Relaxed structures from a DFT study of B substituting for Si at the Σ3 (112)[1-10] symmetric tilt grain boundary in diamond-cubic Si

They can include metastable forms and reference structures, such as a clean host or a free molecule. Learned potentials proposed many of the starting structures, and made any amorphous part.

A periodic cell (BSi223), relaxed in r2SCAN:
224
Lattice="11.549 9.4297 0 -3.8497 9.4297 0 0 0 31.8957" pbc="T T T"
Si -2.778 10.237 0.101
Si 0.857 10.233 0.096
Si 4.915 10.241 0.104
Si 8.565 10.239 0.105
Si 2.877 11.456 0.475
Si 10.598 11.46 0.483
Si -0.958 11.689 0.513
Si 6.74 11.689 0.51
Si 0.9 6.306 1.694
Si 4.876 6.304 1.689
Si -2.183 8.602 1.733
Si 0.268 8.603 1.742
Si 5.511 8.601 1.732
Si 7.965 8.603 1.742
Si 4.743 15.733 1.693
Si 8.735 15.736 1.69
Si -0.937 2.984 2.728
Si 2.89 3.155 2.715
Si 2.858 12.406 2.717
Si 6.74 12.597 2.707
Si 6.741 14.998 2.747
Si -0.959 5.374 2.807
Si 2.889 5.56 2.756
Si 2.882 14.787 2.789
Si 4.834 11.755 3.824
Si 8.638 11.753 3.841
Si 1.018 2.329 3.897
Si -2.791 9.394 3.879
Si 0.869 9.398 3.897
Si 4.883 9.393 3.875
Si 8.576 9.387 3.902
Si 0.91 11.761 3.904
Si 2.886 8.629 4.917
Si 6.753 18.063 4.915
Si -0.942 6.22 5.028
Si 6.707 6.181 5.01
Si 2.887 6.262 4.998
Si 6.742 15.7 4.987
Si -0.967 8.621 5.143
Si 6.711 8.568 5.093
Si 4.783 12.537 6.032
Si 0.991 5.41 6.11
Si 4.776 5.4 6.119
Si 8.687 12.539 6.051
Si 4.818 14.896 6.092
Si 8.661 14.902 6.108
Si 1.183 3.024 6.157
Si 0.737 12.445 6.171
Si -0.886 2.356 7.118
B -0.973 11.771 7.142
Si 2.823 11.784 7.117
Si 6.727 11.761 7.133
Si 2.895 9.415 7.177
Si 10.615 9.418 7.176
Si 6.712 9.391 7.284
Si -0.98 9.666 7.264
Si 4.793 6.243 8.319
Si 0.96 6.295 8.289
Si 8.688 8.62 8.291
Si 0.932 8.67 8.261
Si 4.814 15.692 8.308
Si 8.676 15.723 8.318
Si 4.781 8.603 8.391
Si -2.858 8.665 8.361
Si 2.868 3.045 9.081
Si -0.94 3.132 9.325
Si 2.892 12.554 9.326
Si 6.727 12.572 9.329
Si 2.861 5.446 9.404
Si -0.947 5.51 9.431
Si 6.738 5.501 9.436
Si 6.742 14.951 9.44
Si 1.005 2.299 10.35
Si 0.914 11.77 10.303
Si 4.811 11.719 10.397
Si 8.667 11.757 10.352
Si 0.975 9.42 10.479
Si 8.676 9.41 10.497
Si -2.899 9.394 10.636
Si 4.801 9.379 10.649
Si 2.851 6.283 11.646
Si -0.93 6.314 11.672
Si 6.763 6.306 11.676
Si -0.891 8.682 11.734
Si 6.81 8.674 11.748
Si 6.705 15.743 11.683
Si 2.809 8.66 11.751
Si 10.521 8.679 11.767
Si 0.94 12.636 12.445
Si 0.976 3.021 12.547
Si 8.66 12.638 12.48
Si 4.808 12.447 12.582
Si 0.962 5.379 12.715
Si 4.802 5.524 12.693
Si 4.81 14.808 12.72
Si 8.664 14.959 12.7
Si 2.96 2.446 13.698
Si 2.791 11.87 13.678
Si 6.811 11.875 13.706
Si 10.522 11.875 13.685
Si -0.277 9.584 13.899
Si 2.188 9.576 13.901
Si 7.428 9.586 13.908
Si 9.894 9.589 13.912
Si 4.806 5.444 15.044
Si 0.963 5.293 15.053
Si 4.806 14.717 15.057
Si 8.662 14.872 15.05
Si -1.004 4.04 15.45
Si 2.832 13.466 15.445
Si 2.93 4.041 15.458
Si 6.781 13.474 15.463
Si -0.861 8.626 16.016
Si 2.776 8.623 16.016
Si 6.838 8.624 16.02
Si 10.476 8.62 16.02
Si 0.956 7.168 16.429
Si 8.654 7.166 16.431
Si -2.888 7.403 16.38
Si 4.808 7.404 16.377
Si -1.032 3.118 17.606
Si 2.951 3.12 17.614
Si 2.815 12.548 17.604
Si 6.801 12.549 17.617
Si -0.271 10.251 17.668
Si 2.185 10.252 17.657
Si 7.429 10.25 17.67
Si 9.885 10.251 17.659
Si 0.957 6.259 18.628
Si 4.812 6.445 18.606
Si 4.807 15.688 18.63
Si 8.662 15.874 18.609
Si 0.957 3.858 18.673
Si 4.812 4.062 18.712
Si 4.805 13.287 18.672
Si 8.663 13.491 18.713
Si -0.938 7.1 19.767
Si 2.859 7.099 19.752
Si 6.76 7.1 19.766
Si -0.881 9.459 19.826
Si 2.807 9.457 19.802
Si 6.818 9.458 19.827
Si 10.506 9.457 19.804
Si 6.709 16.528 19.754
Si 0.953 0.796 20.85
Si 4.802 10.226 20.85
Si 0.957 3.157 20.918
Si 0.965 12.642 20.93
Si 4.806 12.586 20.917
Si 8.665 12.642 20.931
Si 0.976 10.268 21.025
Si 8.675 10.268 21.027
Si -0.954 3.961 22.049
Si 2.877 3.957 22.034
Si -0.96 6.32 21.985
Si 2.882 6.314 21.965
Si 6.739 6.32 21.985
Si 2.895 13.39 22.048
Si 6.726 13.387 22.034
Si 6.731 15.743 21.965
Si 0.971 7.103 23.085
Si 4.801 7.087 23.078
Si 8.67 7.103 23.085
Si -2.909 9.452 23.117
Si 4.79 9.452 23.117
Si 8.65 16.516 23.078
Si 0.981 9.468 23.228
Si 8.68 9.468 23.23
Si -0.987 10.245 24.246
Si 6.712 10.246 24.248
Si -0.958 3.183 24.279
Si 2.88 3.17 24.258
Si 2.909 10.258 24.346
Si 10.608 10.258 24.346
Si 2.891 12.612 24.279
Si 6.729 12.6 24.258
Si 0.976 6.305 25.29
Si 4.795 6.3 25.287
Si 4.825 15.735 25.291
Si 8.645 15.73 25.287
Si 0.97 3.936 25.407
Si 4.801 3.929 25.397
Si 4.82 13.366 25.407
Si 8.651 13.358 25.397
Si -0.966 7.109 26.32
Si 6.733 7.11 26.32
Si 2.888 7.151 26.367
Si 6.737 16.581 26.368
Si -0.98 9.455 26.456
Si 6.719 9.456 26.458
Si 2.896 9.486 26.612
Si 10.595 9.486 26.612
Si 0.993 3.127 27.649
Si 0.93 12.556 27.642
Si 4.842 12.557 27.65
Si 8.629 12.556 27.643
Si -2.817 10.19 27.736
Si 0.885 10.19 27.711
Si 4.882 10.191 27.738
Si 8.584 10.19 27.714
Si -0.963 6.224 28.45
Si 6.736 6.227 28.451
Si 2.888 6.417 28.554
Si 6.737 15.847 28.555
Si -0.964 3.903 28.675
Si 2.888 4.056 28.692
Si 2.885 13.335 28.674
Si 6.737 13.486 28.692
Si -2.809 6.988 29.679
Si 0.885 6.988 29.676
Si 4.889 6.991 29.678
Si 4.734 16.419 29.677
Si -2.195 9.279 29.886
Si 0.272 9.279 29.876
Si 5.505 9.281 29.89
Si 7.974 9.282 29.882
Si -0.96 3.982 31.03
Si 2.887 4.135 31.031
Si 2.885 13.412 31.028
Si 6.738 13.566 31.031
Si 0.918 5.387 31.434
Si 4.857 5.386 31.431
Si 4.765 14.815 31.433
Si 8.71 14.814 31.433

A periodic cell (BSi223), relaxed in r2SCAN:
224
Lattice="11.549 9.4297 0 -3.8497 9.4297 0 0 0 31.8957" pbc="T T T"
Si -2.778 10.243 0.098
Si 0.857 10.239 0.095
Si 4.917 10.244 0.098
Si 8.562 10.242 0.097
Si 2.882 11.46 0.465
Si 10.593 11.464 0.469
Si -0.958 11.696 0.511
Si 6.74 11.695 0.505
Si 0.897 6.312 1.692
Si 4.878 6.31 1.686
Si -2.185 8.609 1.734
Si 0.268 8.61 1.743
Si 5.511 8.607 1.73
Si 7.966 8.608 1.74
Si 4.744 15.738 1.689
Si 8.732 15.742 1.687
Si -0.95 2.989 2.708
Si 2.891 3.168 2.712
Si 2.87 12.412 2.702
Si 6.739 12.6 2.704
Si 6.739 15 2.745
Si -0.961 5.375 2.798
Si 2.889 5.569 2.752
Si 2.884 14.794 2.787
Si 4.835 11.756 3.826
Si 8.637 11.758 3.84
Si 1.007 2.33 3.864
Si -2.804 9.401 3.879
Si 0.876 9.397 3.902
Si 4.885 9.396 3.874
Si 8.578 9.398 3.897
Si 0.919 11.756 3.876
Si 2.891 8.624 4.922
Si 6.747 18.062 4.917
Si -0.964 6.227 5.015
Si 6.727 6.208 5.001
Si 2.889 6.261 4.996
Si 6.739 15.699 4.986
Si -0.976 8.612 5.12
Si 6.719 8.583 5.092
Si 4.808 12.535 6.036
Si 1.015 3.096 6.091
Si 0.969 5.46 6.112
Si 4.803 5.453 6.12
Si 0.91 12.52 6.108
Si 8.655 12.53 6.056
Si 4.82 14.895 6.097
Si 8.651 14.896 6.114
Si -0.946 2.348 7.143
Si 6.72 11.74 7.147
Si 2.883 11.771 7.145
Si 2.897 9.397 7.185
Si 10.611 9.405 7.18
Si -0.971 9.43 7.32
Si 6.7 9.365 7.297
Si 2.88 2.406 7.4
Si 1.01 6.206 8.34
Si 0.987 8.581 8.318
Si 8.684 8.608 8.299
Si 4.811 15.679 8.316
Si 8.659 15.675 8.339
Si 4.758 6.19 8.357
Si -2.899 8.608 8.407
Si 4.766 8.559 8.409
B 2.87 3.107 9.336
Si 6.716 12.547 9.344
Si -0.88 3.114 9.353
Si 2.874 5.216 9.435
Si -0.945 5.49 9.439
Si 2.822 12.542 9.354
Si 2.883 14.918 9.439
Si 6.727 14.922 9.455
Si 1.179 2.379 10.295
Si 0.74 11.844 10.251
Si 4.773 11.706 10.401
Si 8.69 11.752 10.354
Si 8.677 9.405 10.502
Si 0.952 9.473 10.482
Si -2.871 9.453 10.639
Si 4.79 9.369 10.655
Si 2.843 6.262 11.61
Si -0.925 6.306 11.676
Si 6.756 6.299 11.678
Si -0.889 8.678 11.735
Si 2.787 8.656 11.732
Si 6.807 8.668 11.748
Si 6.713 15.755 11.683
Si 10.542 8.704 11.758
Si 0.934 12.632 12.425
Si 0.984 3.012 12.524
Si 8.662 12.633 12.48
Si 4.807 12.447 12.58
Si 0.97 5.372 12.715
Si 4.789 5.524 12.693
Si 4.812 14.815 12.716
Si 8.666 14.956 12.698
Si 2.96 2.453 13.699
Si 2.784 11.869 13.663
Si 6.809 11.872 13.703
Si 10.533 11.874 13.672
Si -0.275 9.588 13.896
Si 2.187 9.57 13.893
Si 7.43 9.583 13.905
Si 9.897 9.591 13.907
Si 4.804 5.446 15.043
Si 8.665 14.868 15.048
Si 0.965 5.294 15.052
Si 4.804 14.714 15.054
Si -0.999 4.037 15.442
Si 2.827 13.463 15.436
Si 2.931 4.044 15.461
Si 6.78 13.473 15.459
Si -0.86 8.628 16.012
Si 2.776 8.624 16.011
Si 6.839 8.624 16.018
Si 10.477 8.618 16.014
Si 0.957 7.17 16.426
Si 8.655 7.165 16.426
Si -2.886 7.403 16.375
Si 4.808 7.405 16.375
Si -1.03 3.117 17.599
Si 2.952 3.122 17.614
Si 2.815 12.549 17.597
Si 6.802 12.55 17.613
Si -0.271 10.252 17.665
Si 2.185 10.253 17.653
Si 7.431 10.251 17.666
Si 9.887 10.25 17.655
Si 0.958 6.261 18.625
Si 4.813 6.447 18.604
Si 4.807 15.689 18.626
Si 8.664 15.875 18.604
Si 0.957 3.859 18.67
Si 4.814 4.064 18.709
Si 4.805 13.288 18.667
Si 8.665 13.492 18.707
Si 2.859 7.101 19.749
Si 6.71 16.529 19.749
Si -0.937 7.102 19.763
Si 6.762 7.101 19.763
Si -0.88 9.46 19.823
Si 2.808 9.459 19.798
Si 6.82 9.46 19.824
Si 10.508 9.458 19.8
Si 0.954 0.798 20.846
Si 4.802 10.228 20.846
Si 0.957 3.159 20.915
Si 0.967 12.645 20.927
Si 4.806 12.588 20.913
Si 8.667 12.644 20.926
Si 0.977 10.27 21.022
Si 8.677 10.27 21.023
Si -0.954 3.963 22.045
Si 2.877 3.96 22.03
Si -0.959 6.322 21.981
Si 2.883 6.317 21.961
Si 6.74 6.322 21.981
Si 2.896 13.393 22.045
Si 6.727 13.389 22.028
Si 6.732 15.746 21.961
Si 0.972 7.106 23.081
Si 4.802 7.09 23.074
Si 8.671 7.106 23.081
Si -2.908 9.455 23.114
Si 4.791 9.455 23.113
Si 8.651 16.519 23.074
Si 0.982 9.47 23.225
Si 8.682 9.47 23.226
Si -0.986 10.249 24.243
Si 6.713 10.249 24.242
Si -0.957 3.186 24.275
Si 2.881 3.174 24.254
Si 2.909 10.262 24.342
Si 10.609 10.262 24.342
Si 2.892 12.615 24.276
Si 6.73 12.604 24.253
Si 0.977 6.308 25.286
Si 4.796 6.304 25.283
Si 4.826 15.738 25.286
Si 8.646 15.733 25.283
Si 0.971 3.94 25.403
Si 4.801 3.933 25.393
Si 4.821 13.369 25.403
Si 8.651 13.363 25.393
Si -0.966 7.115 26.315
Si 6.734 7.115 26.315
Si 2.888 7.156 26.364
Si 6.738 16.586 26.363
Si -0.979 9.46 26.453
Si 6.72 9.46 26.453
Si 2.896 9.491 26.608
Si 10.596 9.491 26.608
Si 0.994 3.132 27.645
Si 0.93 12.561 27.639
Si 4.843 12.562 27.645
Si 8.629 12.561 27.638
Si -2.817 10.196 27.733
Si 0.886 10.195 27.709
Si 4.883 10.196 27.733
Si 8.585 10.195 27.708
Si -0.963 6.231 28.445
Si 6.736 6.232 28.445
Si 6.738 15.852 28.55
Si 2.888 6.422 28.55
Si -0.964 3.91 28.669
Si 2.888 4.061 28.689
Si 2.886 13.341 28.668
Si 6.738 13.491 28.687
Si -2.809 6.994 29.674
Si 0.885 6.993 29.672
Si 4.89 6.995 29.674
Si 4.735 16.424 29.672
Si -2.193 9.284 29.883
Si 0.272 9.284 29.874
Si 5.506 9.285 29.884
Si 7.973 9.286 29.875
Si -0.961 3.989 31.023
Si 2.888 4.142 31.028
Si 2.886 13.418 31.021
Si 6.738 13.572 31.026
Si 0.917 5.393 31.431
Si 4.858 5.392 31.428
Si 4.766 14.821 31.428
Si 8.709 14.821 31.429

A periodic cell (BSi223), relaxed in r2SCAN:
224
Lattice="11.549 9.4297 0 -3.8497 9.4297 0 0 0 31.8957" pbc="T T T"
Si -2.778 10.239 0.086
Si 0.858 10.235 0.084
Si 4.921 10.238 0.086
Si 8.558 10.235 0.084
Si 2.887 11.455 0.446
Si 10.587 11.456 0.446
Si -0.959 11.693 0.498
Si 6.741 11.692 0.497
Si 0.896 6.309 1.688
Si 4.881 6.309 1.679
Si -2.186 8.607 1.725
Si 0.269 8.609 1.736
Si 5.513 8.606 1.724
Si 7.968 8.608 1.734
Si 4.746 15.739 1.684
Si 8.73 15.74 1.679
Si -0.964 2.985 2.676
Si 2.891 3.17 2.699
Si 2.893 5.571 2.748
Si 2.885 12.414 2.676
Si 6.741 12.6 2.697
Si 6.74 15 2.744
Si -0.965 5.367 2.788
Si 2.886 14.796 2.785
Si 0.989 2.329 3.823
Si 0.937 11.758 3.835
Si 4.839 11.758 3.821
Si 8.636 11.758 3.834
Si -2.809 9.4 3.87
Si 0.88 9.399 3.895
Si 4.89 9.4 3.87
Si 8.578 9.399 3.893
Si 2.897 8.631 4.918
Si 6.745 18.06 4.917
Si -0.971 6.214 5.008
Si 6.734 6.214 5.003
Si 2.896 6.27 4.996
Si 6.739 15.699 4.99
Si -0.978 8.589 5.094
Si 6.722 8.589 5.093
Si 0.965 3.113 6.036
Si 4.816 12.543 6.032
Si 0.972 5.471 6.105
Si 4.81 5.47 6.134
Si 0.958 12.538 6.054
Si 8.657 12.537 6.052
Si 4.821 14.9 6.109
Si 8.646 14.898 6.131
Si -0.955 2.34 7.148
Si 2.897 11.773 7.146
Si 2.91 9.404 7.184
Si 10.605 9.402 7.184
Si -0.971 11.755 7.156
Si 6.728 11.755 7.152
Si -0.985 9.387 7.296
Si 6.716 9.388 7.295
Si 0.968 6.255 8.327
Si 0.986 8.613 8.31
Si 8.684 8.61 8.313
Si 4.818 15.681 8.335
Si 4.822 6.244 8.372
Si -2.912 8.598 8.415
Si 4.791 8.604 8.419
Si 8.639 15.67 8.369
Si -0.954 3.126 9.357
Si 2.873 3.124 9.361
Si 2.905 12.562 9.352
Si 6.719 12.554 9.354
Si -0.956 5.501 9.466
Si 2.879 5.498 9.479
Si 2.916 14.936 9.51
Si 6.708 14.924 9.516
Si 0.957 2.276 10.429
Si 4.811 11.72 10.434
Si 8.656 11.747 10.391
Si 0.971 11.755 10.39
Si 0.98 9.405 10.517
Si 8.674 9.396 10.52
Si -2.906 9.366 10.678
Si 4.808 9.379 10.681
Si -0.938 6.303 11.708
Si 2.858 6.311 11.717
Si 6.824 6.289 11.776
Si -0.886 8.672 11.768
Si 2.818 8.683 11.799
Si 6.814 8.668 11.782
Si 10.507 8.655 11.801
Si 6.647 15.709 11.779
Si 0.976 12.645 12.517
Si 8.641 12.635 12.52
Si 0.956 3.015 12.61
Si 4.809 12.473 12.607
Si 0.96 5.376 12.745
Si 4.822 5.538 12.73
Si 8.65 14.959 12.73
Si 4.809 14.809 13.005
Si 2.965 2.449 13.722
Si 10.502 11.868 13.726
Si 2.832 11.913 13.758
Si 6.784 11.905 13.759
Si -0.266 9.591 13.922
Si 2.2 9.617 13.939
Si 7.413 9.605 13.932
Si 9.881 9.581 13.933
Si 0.958 5.281 15.081
Si 4.878 5.428 15.075
B 4.809 14.696 15.064
Si 8.589 14.852 15.076
Si 3.06 13.615 15.436
Si 6.557 13.607 15.437
Si -1.043 4.043 15.472
Si 2.962 4.049 15.473
Si 6.888 8.539 16.006
Si 10.423 8.533 16.008
Si -0.868 8.62 16.022
Si 2.783 8.62 16.026
Si 4.805 16.364 16.254
Si 0.957 7.173 16.432
Si -2.9 7.4 16.366
Si 4.819 7.405 16.366
Si 6.771 12.549 17.548
Si -1.039 3.077 17.602
Si 2.954 3.114 17.618
Si 7.419 10.227 17.628
Si 9.867 10.201 17.634
Si 2.197 10.279 17.638
Si 2.845 12.584 17.556
Si -0.262 10.25 17.662
Si 0.953 6.248 18.623
Si 4.813 6.444 18.591
Si 4.808 15.665 18.552
Si 8.659 15.854 18.587
Si 0.949 3.842 18.662
Si 4.828 4.06 18.688
Si 4.813 13.269 18.68
Si 8.64 13.462 18.677
Si 2.859 7.097 19.735
Si 6.778 7.085 19.726
Si 6.694 16.503 19.716
Si -0.946 7.086 19.751
Si -0.881 9.449 19.813
Si 10.501 9.435 19.783
Si 2.807 9.463 19.782
Si 6.817 9.45 19.796
Si 0.947 0.782 20.829
Si 4.805 10.21 20.836
Si 0.954 3.146 20.905
Si 0.971 12.638 20.907
Si 4.807 12.571 20.915
Si 8.655 12.628 20.903
Si 0.976 10.261 21.011
Si 8.671 10.252 21.004
Si 2.882 6.31 21.946
Si 6.726 15.731 21.935
Si -0.963 3.947 22.026
Si 2.878 3.949 22.012
Si -0.963 6.309 21.968
Si 6.745 6.313 21.951
Si 2.896 13.38 22.036
Si 6.726 13.372 22.023
Si 0.969 7.093 23.068
Si 4.806 7.074 23.056
Si 8.67 7.09 23.064
Si -2.912 9.443 23.097
Si 4.791 9.44 23.101
Si 8.644 16.504 23.055
Si 0.981 9.46 23.213
Si 8.678 9.457 23.209
Si 2.881 3.165 24.237
Si -0.989 10.238 24.228
Si 6.712 10.235 24.231
Si 6.731 12.591 24.246
Si -0.962 3.174 24.259
Si 2.909 10.249 24.329
Si 10.605 10.248 24.326
Si 2.89 12.605 24.265
Si 0.975 6.298 25.273
Si 4.797 6.292 25.267
Si 4.825 15.727 25.272
Si 8.642 15.723 25.267
Si 0.969 3.928 25.386
Si 4.8 3.921 25.383
Si 4.82 13.357 25.392
Si 8.65 13.351 25.384
Si -0.968 7.106 26.301
Si 2.889 7.144 26.349
Si 6.733 7.104 26.302
Si 6.719 9.45 26.442
Si -0.981 9.452 26.44
Si 6.736 16.575 26.351
Si 2.895 9.48 26.596
Si 10.594 9.48 26.594
Si 0.993 3.124 27.631
Si 0.928 12.552 27.629
Si 4.843 12.553 27.635
Si 8.629 12.553 27.63
Si -2.819 10.188 27.72
Si 0.884 10.185 27.696
Si 4.881 10.186 27.722
Si 8.584 10.186 27.697
Si -0.964 6.226 28.433
Si 6.736 6.224 28.434
Si 2.888 6.414 28.538
Si 6.737 15.844 28.539
Si -0.964 3.905 28.656
Si 2.886 4.053 28.678
Si 2.885 13.334 28.657
Si 6.737 13.483 28.678
Si -2.81 6.988 29.663
Si 0.885 6.987 29.662
Si 4.889 6.987 29.663
Si 4.734 16.416 29.662
Si -2.194 9.278 29.871
Si 0.271 9.278 29.863
Si 5.506 9.277 29.872
Si 7.972 9.277 29.863
Si -0.961 3.986 31.009
Si 2.887 4.138 31.018
Si 2.887 13.415 31.009
Si 6.738 13.568 31.018
Si 0.917 5.39 31.424
Si 4.858 5.387 31.42
Si 4.766 14.818 31.422
Si 8.708 14.817 31.42

A periodic cell (BSi223, net moment 0.1 μB), relaxed in r2SCAN:
224
Lattice="11.549 9.4297 0 -3.8497 9.4297 0 0 0 31.8957" pbc="T T T"
Si -2.779 10.242 0.079
Si 0.858 10.239 0.076
Si 4.921 10.241 0.076
Si 8.558 10.239 0.075
Si 2.888 11.46 0.435
Si 10.586 11.459 0.438
Si -0.959 11.697 0.49
Si 6.74 11.695 0.489
Si 0.895 6.314 1.672
Si 4.881 6.314 1.667
Si -2.187 8.611 1.718
Si 0.268 8.613 1.727
Si 5.511 8.611 1.717
Si 7.967 8.612 1.726
Si 4.744 15.743 1.672
Si 8.729 15.744 1.669
Si -0.966 2.989 2.667
Si 2.89 3.175 2.689
Si 2.889 5.575 2.732
Si 2.884 12.419 2.666
Si 6.739 12.604 2.688
Si 6.738 15.005 2.733
Si -0.964 5.371 2.773
Si 2.885 14.801 2.772
Si 0.988 2.334 3.813
Si 0.936 11.763 3.826
Si 4.837 11.764 3.812
Si 8.634 11.763 3.826
Si -2.81 9.406 3.863
Si 0.878 9.405 3.885
Si 4.888 9.406 3.862
Si 8.577 9.404 3.885
Si 2.894 8.636 4.909
Si 6.743 18.066 4.908
Si -0.968 6.22 4.99
Si 6.731 6.22 4.991
Si 2.889 6.276 4.977
Si 6.738 15.706 4.977
Si -0.978 8.594 5.084
Si 6.72 8.594 5.084
Si 0.964 3.119 6.025
Si 0.957 12.543 6.044
Si 4.814 12.549 6.025
Si 8.655 12.543 6.044
Si 0.97 5.475 6.094
Si 4.801 5.473 6.109
Si 4.82 14.905 6.095
Si 8.65 14.902 6.107
Si -0.956 2.346 7.137
Si -0.974 11.759 7.144
Si 2.895 11.775 7.138
Si 6.724 11.759 7.145
Si 2.905 9.41 7.177
Si 10.604 9.41 7.175
Si -0.985 9.394 7.286
Si 6.713 9.394 7.287
Si 0.964 6.261 8.318
Si 4.804 6.251 8.341
Si 0.983 8.616 8.305
Si 8.681 8.618 8.305
Si 4.817 15.692 8.319
Si 8.652 15.679 8.339
Si -2.912 8.604 8.402
Si 4.787 8.606 8.407
Si -0.952 3.133 9.346
Si 2.869 3.128 9.349
Si 2.901 12.562 9.347
Si 6.718 12.558 9.35
Si -0.957 5.504 9.458
Si 2.874 5.497 9.466
Si 2.896 14.933 9.458
Si 6.725 14.927 9.471
Si 0.957 2.282 10.424
Si 4.808 11.716 10.433
Si 0.962 11.751 10.377
Si 8.66 11.756 10.382
Si 0.974 9.404 10.515
Si 8.673 9.408 10.514
Si -2.9 9.376 10.667
Si 4.8 9.378 10.674
Si -0.94 6.305 11.705
Si 2.85 6.305 11.708
Si 6.769 6.305 11.704
Si 6.703 15.736 11.714
Si -0.891 8.673 11.772
Si 2.811 8.673 11.797
Si 6.811 8.673 11.774
Si 10.513 8.674 11.79
Si 0.957 12.634 12.507
Si 8.654 12.643 12.513
Si 0.954 3.017 12.61
Si 4.809 12.451 12.62
Si 0.954 5.377 12.75
Si 4.809 5.525 12.724
Si 4.81 14.815 12.768
Si 8.657 14.963 12.75
Si 2.956 2.442 13.731
Si 2.804 11.876 13.738
Si 6.81 11.869 13.74
Si 10.502 11.876 13.733
Si -0.288 9.578 13.943
Si 2.183 9.585 13.945
Si 7.43 9.577 13.939
Si 9.892 9.587 13.933
Si 0.951 5.291 15.09
Si 4.809 5.449 15.074
Si 4.817 14.736 15.113
Si 8.656 14.882 15.109
Si -1.018 4.034 15.501
Si 2.928 4.048 15.483
Si 2.842 13.485 15.487
Si 6.78 13.468 15.498
Si 10.478 8.637 16.035
Si -0.883 8.616 16.061
Si 2.78 8.626 16.05
Si 6.861 8.611 16.059
Si 4.818 7.411 16.399
Si 0.951 7.176 16.455
Si 8.691 7.171 16.518
Si -2.922 7.402 16.473
Si 2.946 3.123 17.635
Si 2.843 12.585 17.646
Si -1.056 3.114 17.66
Si 9.891 10.217 17.724
Si -0.264 10.256 17.689
Si 2.199 10.278 17.678
Si 7.434 10.25 17.697
Si 6.801 12.548 17.653
Si 0.922 6.261 18.648
Si 4.84 6.449 18.623
Si 0.946 3.859 18.687
Si 4.811 4.066 18.725
Si 4.838 13.366 18.706
Si 8.639 13.538 18.744
Si 5.028 15.797 18.773
Si 8.443 15.947 18.758
Si -1.013 7.09 19.758
Si 2.856 7.096 19.75
Si 6.823 7.09 19.759
Si 10.508 9.192 19.8
Si -0.89 9.451 19.839
Si 2.811 9.459 19.812
Si 6.821 9.45 19.845
B 6.714 16.525 19.764
Si 0.906 0.741 20.818
Si 0.937 3.117 20.913
Si 4.806 10.226 20.851
Si 0.966 12.638 20.935
Si 4.82 12.592 20.919
Si 8.67 12.605 20.918
Si 8.725 10.208 20.998
Si 0.972 10.259 21.027
Si 6.737 15.824 21.704
Si 2.862 3.933 22.022
Si -0.962 3.951 22.036
Si -0.969 6.319 21.974
Si 2.877 6.3 21.955
Si 6.748 6.325 21.975
Si 2.9 13.389 22.042
Si 6.741 13.436 21.991
Si 4.872 16.509 23.014
Si 8.603 16.496 23.009
Si 0.966 7.091 23.071
Si 4.8 7.076 23.062
Si -2.908 9.435 23.093
Si 4.79 9.448 23.109
Si 8.683 9.45 23.207
Si 0.982 9.459 23.225
Si 2.878 3.161 24.247
Si -0.993 10.234 24.231
Si 6.72 10.254 24.215
Si 6.734 12.622 24.212
Si -0.96 3.172 24.263
Si 10.609 10.244 24.323
Si 2.909 10.252 24.336
Si 2.894 12.609 24.267
Si 4.844 15.731 25.233
Si 8.629 15.725 25.231
Si 0.975 6.297 25.273
Si 4.797 6.296 25.269
Si 0.968 3.927 25.391
Si 4.801 3.923 25.381
Si 4.828 13.363 25.383
Si 8.648 13.355 25.375
Si -0.981 7.103 26.279
Si 2.888 7.147 26.348
Si 6.749 7.112 26.273
Si 6.739 16.574 26.34
Si -0.982 9.449 26.439
Si 6.723 9.461 26.426
Si 2.897 9.482 26.598
Si 10.596 9.48 26.589
Si 0.993 3.123 27.633
Si 0.93 12.553 27.625
Si 4.847 12.556 27.625
Si 8.628 12.555 27.62
Si -2.82 10.187 27.718
Si 0.884 10.186 27.694
Si 4.886 10.189 27.715
Si 8.586 10.188 27.688
Si -0.97 6.226 28.416
Si 6.744 6.231 28.41
Si 2.888 6.415 28.533
Si 6.738 15.845 28.528
Si -0.966 3.907 28.649
Si 2.889 13.34 28.644
Si 2.887 4.054 28.673
Si 6.738 13.485 28.672
Si 0.88 6.988 29.647
Si 4.896 6.99 29.647
Si -2.811 6.989 29.654
Si 4.736 16.419 29.65
Si -2.194 9.278 29.866
Si 0.27 9.278 29.858
Si 5.509 9.279 29.863
Si 7.973 9.28 29.854
Si -0.964 3.988 31.001
Si 2.888 4.144 31.011
Si 2.889 13.419 30.997
Si 6.737 13.571 31.01
Si 0.914 5.392 31.41
Si 4.861 5.392 31.407
Si 4.766 14.822 31.411
Si 8.708 14.82 31.412
